Calculated properties

According to HSE06, C on S's site next to Ti on Mo's site in 2H-MoS2 (P63/mmc) (2H polytype, at the measured lattice, charge -1, Cs symmetry) has a mean separation of the defect's carbon atom from 2 neighbouring molybdenum atoms of 2.005 Å.